DFT results

* amorphous Ga-Zn oxide (Ga:Zn = 1:5), Zn atom (neighbours O at 1.93, 1.93 and 1.99 Å; nearest metal Zn at 2.53 Å; 2.21 Å from the defect) at an O vacancy (charge +1; the missing O was bonded to 5 Zn; nearest metals Zn at 2.2 Å, Zn at 2.2 Å, Zn at 2.3 Å, Zn at 2.4 Å and Zn at 2.7 Å): LAK on r²SCAN geometries (remark: not checked against measurements; a learned potential made the glass; it may ionize in a larger cell; the isotropic part lacks core polarization; this form is never the stable one in HSE06) isotropic ⁶⁷Zn hyperfine coupling constant 131 MHz, ⁶⁷Zn hyperfine tensor eigenvalue closest to zero 120 MHz, ⁶⁷Zn HFC tensor principal value of intermediate magnitude 123 MHz, ⁶⁷Zn hyperfine coupling Azz (largest-magnitude principal value) 149 MHz
* amorphous InGaZnO4, Zn atom (neighbours O at 1.91, 2.03, 2.03 and 2.10 Å; H at 1.78 Å; nearest metal Zn at 2.93 Å; 1.78 Å from the defect) at interstitial H (charge 0; as H on metal; nearest metals Zn at 1.8 Å, Zn at 2.7 Å, Ga at 3.0 Å, Ga at 3.3 Å and Ga at 3.3 Å): r2SCAN (remark: a learned potential made the glass; the isotropic part lacks core polarization; this form is never the stable one in HSE06) isotropic ⁶⁷Zn hyperfine coupling constant -36.1 MHz, ⁶⁷Zn hyperfine tensor eigenvalue closest to zero -15.5 MHz, ⁶⁷Zn HFC tensor principal value of intermediate magnitude -42.5 MHz, ⁶⁷Zn hyperfine coupling Azz (largest-magnitude principal value) -50.4 MHz